{"compound": "elementary step HCOOH* → CHOH* + O* on Rh(111) precovered with 1.9 cyclopentadienyl groups per nm²", "system": "1.57 nm² cell", "method": "harmonic transition-state theory on RPBE//rev-vdW-DF2", "log10 of the reverse rate constant in s⁻¹ at 300 °C, per site at unit coverages": 6.6}
{"compound": "clean InN(0001)-2×2 with In adatoms", "system": "reaction PH3(g) → PH2* + H* (dissociative adsorption; PH2 goes to the In rest atom and H to the In adatom) at an adatom and the nearest rest atom (bare In and bare In), 1.30 nm² cell", "method": "RPBE//r2SCAN+rVV10", "remark": "r2SCAN+rVV10 missed its lab check on barriers; its electronic state is in doubt", "ΔE‡ measured from the infinitely separated reactants [eV]": 0.44, "barrier for the reverse reaction [eV]": 1.03}
{"compound": "Hf0.25Zr0.75O2 with the monoclinic P21/c structure, Ga acceptors on 12.5% of the cation sublattice, O-site vacancies (3.12%) providing charge compensation", "system": "stress-free, one quasi-random Zr21Hf7Ga4O62 cell", "method": "DFT-LDA", "remark": "not checked against measurements", "one third of the trace of the optical dielectric tensor": 5.06}
{"compound": "GaN", "system": "In–Mn complex (In_Ga–Mn_Ga), charge +2, spin 1, about C1 symmetry, nucleus: Ga with 4 N at 1.92 to 2.05 Å, 3.19 Å from the atom with the most spin", "method": "DD-PBE0 on HSE06 geometries", "remark": "the isotropic part lacks core polarization", "gallium-69 contact hyperfine constant [MHz]": 24.4, "b(⁶⁹Ga) (axial hf term, A∥ = a + 2b) [MHz]": 2.08}
{"compound": "sodium-substituted bulk Zn0.67Mg0.33O in the graphite-like hexagonal phase (sheets held planar, 8.33% of cations substituted, compensated by removing 4.17% of the oxygen)", "system": "stress-free, one quasi-random Zn28Mg16Na4O46 cell", "method": "r2SCAN+rVV10", "effective coordination number of oxygen": 4.6, "mean bond distance of O to its bonded neighbours [Å]": 2.035}
{"compound": "aqueous [Y(C2HO4)(H2O)6]²⁺", "system": "square antiprismatic, singlet, ligand bound by 2 carboxyl O, protonated at carboxyl O; ligand, in any protonation state: oxalate", "method": "B3LYP-D4/C-PCM with no outer waters", "oxygen–hydrogen bond length for the most positive hydrogen [Å]": 0.982, "zero-point vibrational energy [kJ mol⁻¹]": 478.0, "coordination number of Y": 8}
{"compound": "bare Si(100), with buckled dimers (p(2×2))", "system": "surface Si atom (bonded to 3 Si, and to Cl of the adsorbate; 0.5 Å below the adsorbate-free surface's top heavy atom) beside intact adsorbed MoO2Cl2, coverage 0.85 per nm²", "method": "HSE06 ΔSCF on r2SCAN+rVV10 geometries", "remark": "its lab check passed, but had no case like this; at best metastable, as a reacted form is lower", "Si 2p3/2 binding energy (referenced to the vacuum level of the adsorbate-free surface, calibrated to one measured line) [eV]": 105.38, "Si 2p3/2 chemical shift referenced to the substrate's own Si 2p3/2 line [eV]": 1.08}
{"compound": "unpassivated InP(110) surface", "system": "etch step *PH2 + *PH → *P + PH3(g) (PH3 forming from PH2 and a neighbouring PH; once the site has reacted with 3 HF), 1.47 nm² cell", "method": "ωB97M-V//r2SCAN+rVV10", "remark": "not checked against measurements; the initial surface may have a lower form; the reference surface relaxed to a lower form", "energy change of reaction through to fully separated products [eV]": 2.12, "ΔE to the adsorbed final state, prior to desorption [eV]": 0.92}
{"compound": "gas-phase reaction CH2CCHNH2 → CH2CCH + NH2", "method": "r2SCAN-D4//PBE0-D3(BJ)", "remark": "not checked against measurements", "enthalpy of reaction at 298 K [kJ mol⁻¹]": 301.1}
{"compound": "gas-phase reaction Ti(NCO)(OMe)3 → Ti(OMe)3 + NCO", "method": "a collision-limit estimate on r2SCAN-D4//PBE0-D3(BJ)", "remark": "not checked against measurements", "log₁₀ of the upper-bound high-pressure-limit rate coefficient in s⁻¹ at 200 °C": -29.0, "log₁₀ of the upper-bound high-pressure-limit rate coefficient in s⁻¹ at 300 °C": -20.5, "log₁₀ of the upper-bound high-pressure-limit rate coefficient in s⁻¹ at 400 °C": -14.5}
{"compound": "IrAl", "space_group": "Pm-3m", "system": "(111) surface, 15.5 Å slab, relaxed in the 1×1 cell, cut between atomic planes 0.86 Å apart, with Al outermost on one side and Ir on the other, on the side cut with Al outermost, for the Ir atom 0.87 Å below the outermost atom", "method": "r2SCAN meta-GGA", "remark": "r2SCAN probably overstates the clean faces' magnetism", "out-of-plane displacement Δz from the bulk site (positive outward) [Å]": -0.08, "displacement parallel to the surface from the ideal bulk site [Å]": 0.00, "Bader charge [e]": -3.13, "closest Ir-Al contact [Å]": 2.482}
{"compound": "CH2CHCHCH2* → CH2CHCHCH* + H* on Hf/N-terminated HfN(100)", "method": "optB88-vdW//rev-vdW-DF2", "remark": "not checked against measurements", "ΔE_r (each adsorbed species calculated separately) [eV]": 0.74}
{"compound": "isolated Pd adatom on a 1T-SnS2 monolayer", "method": "HSE06+D3(BJ)//r2SCAN+rVV10", "remark": "the same calculation in r2SCAN+rVV10 missed its lab check on metal adatoms", "adatom binding energy relative to the free atom (negative = bound) [eV]": -3.112}
{"compound": "PtAl2", "space_group": "Fm-3m", "system": "S_i migration, at rest S takes a site of Pt and pushes that atom out, under 1 bar of S2, as if the solution stayed dilute and no compound formed", "method": "RPBE + harmonic transition-state theory on rescaled r2SCAN geometries and vibrations", "remark": "not checked against measurements; the lowest interstitial has a host atom off its site, which may take a high barrier to reach; in the undisturbed crystal it would dissolve less, bind to vacancies much more strongly and perhaps move faster", "log10 permeability in atoms/(m·s) at 800 °C": 10.2}
{"compound": "(001)-stacked superlattice of MgO and ZnO, both in the sodium chloride structure", "system": "2 and 1 cation planes in turn, stress-free, space group I4/mmm", "method": "HSE06 on r2SCAN+rVV10 geometries", "remark": "not checked against measurements", "theoretical band gap [eV]": 4.4}
{"compound": "oxidation in aqueous solution of the Si-Si bond in SiF-Si at a corner atom of a ten-silicon-atom cage capped with H, mimicking a (111) face, by H2O2 together with HF", "system": "3 further explicit waters, etchant at 1 mol/L, its parts already together, multistep oxidation", "method": "r2SCAN-D4/SMD//B3LYP-D4", "remark": "this method missed its lab check; a structure keeps a stray imaginary mode", "Gibbs free energy change for forming the intermediate adduct from the separated reactants at 25 °C [kJ mol⁻¹]": 53.2}
{"compound": "rearranged form of bare C54-TiSi2(001), after adsorbing 5.1 Br per nm²", "system": "reaction 1/2 Br2(g) → Br(surface), 1.57 nm² cell", "method": "rev-vdW-DF2//r2SCAN+rVV10", "remark": "not checked against measurements; a rebuilt layer, which a real surface needn't reach", "coverage-averaged reaction energy, 0 → this coverage [eV]": -2.39, "avg. reaction energy, initial coverage 3.8 nm⁻², final coverage as stated [eV]": -2.46}
{"compound": "the aqueous cleavage of the Ge-Ge bond of Ge(GeH3)(OH)2-GeH3 (a cluster model of germanium) by water", "system": "6 further explicit waters, in pure water, direct path with no adduct", "method": "ωB97M-V/SMD//B3LYP-D4", "remark": "this method missed its lab check; the change with temperature is unreliable; ωB97M-V's barriers for Ge and SiGe are far above those from measured etch rates", "ΔG‡ at 80 °C (maximum rise in G from the reactants or any prior minimum) [kJ mol⁻¹]": 140.5, "decadic logarithm of the Eyring–Polanyi rate per bond in s⁻¹ at 80 °C in neat water": -7.9, "ΔG‡ at 160 °C (maximum rise in G from the reactants or any prior minimum) [kJ mol⁻¹]": 156.6, "decadic logarithm of the Eyring–Polanyi rate per bond in s⁻¹ at 160 °C in neat water": -5.9}
{"compound": "4H-SiC", "space_group": "P6_3mc", "system": "Si–F complex (Si_C–F_i), 4H polytype, charge 0, spin 1/2, on the hexagonal site of C, about Cs symmetry", "method": "HSE06 hybrid DFT", "remark": "this charge is never the stable one", "total spin-up minus spin-down population of the C atoms [electrons]": 0.29, "total spin-up minus spin-down population of the F atoms [electrons]": 0.07, "total spin-up minus spin-down population of the Si atoms [electrons]": 0.64}
{"compound": "Al3Ir", "space_group": "P6_3/mmc", "system": "freestanding 0.95-nm-diameter nanowire oriented along the [2-1-10] direction, 20 atoms per repeat, as Al15Ir5", "method": "RPBE on rescaled r2SCAN geometries", "remark": "this method missed its lab check on elements' work functions", "work function [eV]": 4.28}
{"compound": "Ga-Zn-O in the amorphous phase (Ga:Zn at. ratio 5:1)", "system": "Ga atom (with a share of the trapped electrons; neighbours O at 1.83, 1.90 and 1.95 Å; nearest metal Ga at 2.43 Å; 3.82 Å from the defect) at interstitial H (charge -1; as a hydroxyl; nearest metals Ga at 2.4 Å, Ga at 2.5 Å, Ga at 2.8 Å, Ga at 3.0 Å and Ga at 3.2 Å)", "method": "HSE06 on r2SCAN geometries", "remark": "such values missed their lab check; a learned potential made the glass; metals trap two of the electrons; includes a lasting rearrangement of the glass", "NQCC C_Q for Ga-71 [MHz]": -23.0, "quadrupole asymmetry parameter η": 0.54}
{"compound": "glassy Ga2O3", "system": "Ga atom (bonded to 4 O; 2.85 Å from the defect) at interstitial H (charge -1; as H on metal; nearest metals Ga at 1.5 Å, Ga at 2.5 Å, Ga at 2.8 Å, Ga at 3.2 Å and Ga at 3.4 Å)", "method": "r2SCAN meta-GGA", "remark": "not checked against measurements; a learned potential made the glass; usually not the lowest form at this charge; without the cell's charged background, about 0.2 eV higher per unit of positive charge; with the core hole its sign may differ", "initial-state contribution to the Ga 1s binding energy shift from the average over Ga atoms in the defect-free film [eV]": -0.17, "Ga 1s binding energy shift in the initial-state approximation, relative to the same atom without the defect [eV]": 0.02}
{"compound": "amorphous In-Ga-Zn oxide (In:Ga:Zn = 1:3:2)", "system": "O atom (bonded to 1 In and 2 Ga; 3.16 Å from the defect) at interstitial H (charge -1; as H on metal; nearest metals In at 1.9 Å, Ga at 1.9 Å, Zn at 2.0 Å, Ga at 3.1 Å and Ga at 3.3 Å)", "method": "r2SCAN meta-GGA", "remark": "such values missed their lab check; a learned potential made the glass; usually not the lowest form at this charge", "¹⁷O quadrupole coupling C_Q (eQV_zz/h) [MHz]": 5.73, "quadrupole asymmetry parameter η": 0.27}
{"compound": "CdF2(111) surface", "system": "ligand transfer F* + TiCl4 → Cl* + TiFCl3, which hands Cl to a top Cd atom (originally bonded to 7 F), 1.50 nm² cell", "method": "RPBE//r2SCAN+rVV10", "remark": "not checked against measurements", "lowest bound-state energy found, referenced to the separated reactants [eV]": -0.58, "reaction energy from the most strongly bound state found to the separated products [eV]": -0.19}
{"compound": "monoclinic HfO2(001) after fluorination, with 7.6 F atoms/nm² in bridge sites", "system": "Al atom (bonded to 3 Cl, and to O of the surface) of intact adsorbed AlCl3, coverage 0.95 per nm²", "method": "HSE06 ΔSCF on r2SCAN+rVV10 geometries", "remark": "not checked against measurements; one of several forms of this termination; the surface is metastable, as it has a lower form", "Al 2p3/2 BE shift from Al with 3 bonded Cl neighbors in AlCl3 vapor [eV]": -1.88}
{"compound": "ZnO(0001) (wurtzite, hydroxylated, 5.6 bridging OH/nm²)", "system": "C atom (in C5H7O2; bonded to O and 2 C; one of 2 alike) of reacted acetylacetone (enol) (split into C5H7O2 (on Zn) and H (on O)), coverage 0.92 per nm²", "method": "r2SCAN ΔSCF on r2SCAN+rVV10 geometries", "remark": "not checked against measurements; the slab has an unscreened polarization field; other products may be lower", "initial-state part of the C 1s shift (relative to C bonded to O and 2 C in gaseous Hacac, C-O 1.25 Å, C-C 1.43 to 1.50 Å) [eV]": -0.82}
{"compound": "amorphous multicomponent oxide with In, Ga and Zn cations in a mole ratio of 1:4:1", "system": "15 non-hydroxyl O atoms (those within 4 Å of the defect) at interstitial H (charge +1; as a hydroxyl; nearest metals Ga at 2.3 Å, Ga at 2.4 Å, Ga at 2.7 Å, Ga at 3.0 Å and Ga at 3.0 Å)", "method": "r2SCAN meta-GGA", "remark": "not checked against measurements; a learned potential made the glass; without the cell's charged background, about 0.2 eV higher per unit of positive charge", "initial-state contribution to the mean oxygen 1s binding-energy shift from the same atoms in the absence of the defect [eV]": 0.11}
{"compound": "gaseous In(allyl)Me2⁻", "system": "doublet, anion of: (allyl)dimethylindium", "method": "ωB97X-D3(BJ)", "zero-point energy [eV]": 3.757}
{"compound": "amorphous multicomponent oxide with In, Ga and Zn cations in a mole ratio of 2:3:1", "system": "O atom (neighbours Zn at 1.98 Å (which has 4 O), In at 2.11 Å (5 O), In at 2.11 Å (6 O)), defect-free, quenched sample 8, 1 eV broadening, energy scale calibrated to ZnO's measured peak", "method": "r2SCAN with a full core hole", "remark": "not checked against measurements; a learned potential made the glass", "O K-edge XAS peak cross-section (1st of 5 peaks) [Mb]": 0.97, "σ_peak (O K-edge, 2nd of 5 peaks) [Mb]": 0.74, "O K-edge NEXAFS cross section at the 3rd of 5 maxima [Mb]": 0.71, "O K-edge absorption cross section at the 4th of 5 peaks [Mb]": 0.56, "O K-edge absorption cross section at the 5th of 5 peaks [Mb]": 0.38}
{"compound": "α-Al2O3", "space_group": "R-3c", "system": "C on O's site next to La on Al's site, in its lowest form at each charge", "method": "DD-r2SCAN", "remark": "not checked against measurements", "lowest eigenvalue of the elastic dipole tensor in charge state 0 (positive for lattice expansion) [eV]": 30.7, "second-largest principal component of the elastic dipole tensor for charge state 0 (positive if the defect expands the lattice) [eV]": 34.0, "largest principal value of the elastic dipole tensor in charge state 0 (positive for lattice expansion) [eV]": 50.5}
{"compound": "cubic SrTiO3 (Pm-3m) with a 4.17% F fraction on the O sublattice (2.1×10²¹ cm⁻³)", "system": "periodic array of neutral dopants, at the undoped r2SCAN lattice, no spin-orbit coupling", "method": "TASK on r2SCAN geometries", "remark": "not checked against measurements; forms that distort the whole host were lower", "number of free electrons per dopant atom": 1}
{"compound": "regular Si-Si bond with added H and Cl near the interface of Si4O5N2 on Si(001)", "system": "1.0 Å into the Si from interface 1", "method": "r2SCAN meta-GGA", "remark": "one site in one model; shallow levels aren't counted; the defect moves or rebonds away from this site", "stable charge state throughout the Si band gap [e]": 0.00}